| formula | system | functional | remark | (+2/+1) charge transition level above the VBM of amorphous InGaZnO4 [eV] | (+1/0) charge transition level above the VBM of amorphous InGaZnO4 [eV] |
|---|---|---|---|---|---|
| N on O's site near the interface of amorphous SiO2 on amorphous InGaZnO4 | 3.0 Å into the amorphous InGaZnO4 from interface 1, at a site bonded to 1 Ga + 1 In + 2 Zn | r2SCAN meta-GGA | one site in one model; a metastable level in HSE06; the glass itself may hold the carrier; includes a wider rearrangement of the stack; not converged with the cell's size; its depth differs with its charge; the same calculation in HSE06 missed its lab check | 0.35 | 1.41 |